Computed values

| Formula | System | Method | Remark | d_avg of the bonds involved in the stretching mode [Å] |
|---|---|---|---|---|
| Si0.5Ge0.5(100), with OH on each dimer's Si and H on its Ge, on alternate sides of the row | band of the Ge-H stretch of GeH bonded to Ge and two Si (mixed with the Ge-H stretch of GeH bonded to two Ge and Si; 2 modes per cell), 1.2 nm² cell | rev-vdW-DF2 | one random arrangement of the alloy | 1.558 |